SnSe₂ monolayer capped by ZrSSe (S-Zr-Se from the bottom), with the cap layer shifted 5/6 of the long in-plane cell diagonal from AbC CbA stacking, lateral sites named A, B, C from below, anions in upper case, cations in lower case, layers strained to a common in-plane lattice, AbC AcB at 1/3 by r²SCAN+rVV10 (remark: not checked against measurements) => ΔE vs. AbC AcB stacking 35.62 meV per unit cell, spacing of the atomic planes bounding the van der Waals gap 3.437 Å, electrostatic potential difference (vacuum above minus vacuum below) -146.1 mV
a-InGaO (In:Ga = 3:1), O atom (neighbours Ga at 1.90 Å (which has 6 O), In at 2.15 Å (5 O), In at 2.29 Å (6 O)), defect-free, melt-quenched sample 6, broadened by 1 eV, energy scale aligned to the experimental peak of ZnO by LAK with a full core hole on r²SCAN geometries (remark: not checked against measurements; a learned potential made the glass) => O K-edge σ_abs at peak 1 of 4 0.70 Mb, maximum cross-section σ_max of O K-edge absorption peak 2 of 4 0.76 Mb, O K-edge XANES intensity at the top of peak 3 of 4 (as a cross section) 0.81 Mb, photoabsorption cross-section σ at O K-edge peak 4 of 4 0.47 Mb
ordered Ga₀.₇₅Al₀.₂₅P in P4̄3m, no. 215, Ru_Ga defect, alloy with ordered site occupancies by r²SCAN => ruthenium Bader net charge at a total defect charge of +1 0.23 e, ruthenium Bader net charge at a total defect charge of 0 0.21 e, ruthenium Bader net charge at a total defect charge of -2 0.10 e
a-InGaZnO₄ (cooling rate 270 K/ps), In atom (bonded to 6 O; 3.76 Å from the defect) (the lower in coupling of 2 such) at an O vacancy with one H 4.6 Å away (charge +1; as H on metal; the missing O was bonded to 1 In and 3 Zn; the metals nearest to the vacant site are Zn at 1.9 Å, Zn at 2.3 Å, In at 2.6 Å, Zn at 2.9 Å and Ga at 3.2 Å) by LAK on r²SCAN geometries (remark: such values missed their lab check, which had only other elements; a learned potential made the glass; includes a lasting rearrangement of the glass; the sign means little, as η is near 1) => ¹¹⁵In nuclear quadrupole coupling constant (C_Q) -201 MHz
RuSi in Pm-3m, under a constant hydrostatic pressure of 4 GPa, in tension along [100], other stresses relaxed, stress and strain counted from the hydrostatic state by RPBE => true tensile stress at 1% strain 4.31 GPa, true tensile stress at 2.5% strain 10.3 GPa, true tensile stress at 5% strain 19.0 GPa, true tensile stress at 7.5% strain 24.9 GPa
gaseous In(CF3)3, name: tris(trifluoromethyl)indium by binary-encounter-Bethe (BEB) theory on G0W0 levels//ωB97X-D3(BJ) (remark: this method missed its lab check) => maximum total ionisation cross section by electron impact 18.6 Å²
gas-phase ligand-exchange reaction NiCl₂ + SiH₂Cl₂ → NiHCl + SiHCl₃ by ωB97X-D3(BJ) => interatomic distance R(Ni-H) of the newly created bond in the first product 1.52 Å, BO_Mayer(Ni–H) of the new bond in product 1 0.96, Hirshfeld charge q(Ni) in the first product 0.42 e, length of the newly formed Si–Cl bond in the second product 2.03 Å, Mayer bond order between the newly bonded Si and Cl atoms in the second product 1.22, Hirshfeld atomic charge of Si in the second reaction product 0.35 e
alpha-alumina, Rh_Al defect, charge -3, spin 1/2, about C1 symmetry, nucleus: O with 4 Al at 1.85 to 2.00 Å, 2.97 Å from the atom with the most spin by HSE (remark: this charge is never the stable one) => a_iso(¹⁷O) -16.4 MHz, electron–nuclear dipolar coupling constant T for ¹⁷O (A∥ = A_iso + 2T) -2.48 MHz, eQV_zz/h at the ¹⁷O nucleus 2.23 MHz, asymmetry parameter of the electric-field-gradient (EFG) tensor 0.19, net unpaired spin inside the atomic Voronoi polyhedron 0.024 electrons, site-projected net spin of s character (PAW sphere) 0.002 electrons